Computed values

| formula | space group | system | method | remark | substitution energy [eV] |
|---|---|---|---|---|---|
| B6P5As | Cm, no. 8 | substitutional carbon on the phosphorus site (CP) (site 4 of 5), 1-in-15 replacement | TPSS | doubtful: it includes the strain energy of another functional's geometry | 2.13 |
| MoN | P63/mmc, no. 194 | substitutional titanium on the molybdenum site (TiMo) (site 1 of 2), biaxial ε∥ = -0.8% on (0001), doping level 1/16 | PET-OMat-S (machine-learned potential) | - | -3.00 |
| Mo6PtAl | Pm-3, no. 200 | substitutional copper on the platinum site (CuPt), 1-in-4 replacement | r2SCAN | - | 1.38 |
| SrMgCuSb2 | P3m1, no. 156 | substitutional germanium on the antimony site (GeSb) (next to 1 Cu and 3 Mg), 1-in-12 replacement | PBEsol | - | 0.98 |
| MgH2O2 | - | Cd substituting for Mg in a sheet, 1 in 7 | WC | doubtful: it includes the strain energy of another functional's geometry | 3.78 |
| WReO6 | Pmma, no. 51 | substitutional nitrogen on the oxygen site (NO) (site 5 of 5), 1-in-24 replacement | r2SCAN | doubtful: it includes the strain energy of another functional's geometry | 4.16 |
| WSeTe | P63mc, no. 186 | substitutional molybdenum on the tungsten site (MoW), biaxial ε∥ = -1.5% on (0001), doping level 1/8 | PBE+D3(BJ) | - | -0.50 |
| InAlN2 | P3m1, no. 156 | substitutional silicon on the nitrogen site (SiN) (next to 3 Al and 1 In), 1-in-18 replacement | PBEsol | - | 4.70 |
| α-Ta2C | - | substitutional tungsten on the tantalum site (WTa), 1-in-18 replacement | PBE | doubtful: it includes the strain energy of another functional's geometry | 0.80 |
| W3MoN4 | Cm, no. 8 | substitutional boron on the nitrogen site (BN) (next to 6 W), 1-in-12 replacement | PET-OMat-S (machine-learned potential) | - | -0.91 |
| TlAlPAs | R3m, no. 160 | substitutional titanium on the thallium site (TiTl) (next to 1 As and 3 P), 1-in-8 replacement | PBE | - | -1.15 |
| Ge2Si3C3Sn2 | P3m1, no. 156 | substitutional antimony on the tin site (SbSn) (3-fold site), 1-in-6 replacement | rSCAN | doubtful: it includes the strain energy of another functional's geometry | 1.59 |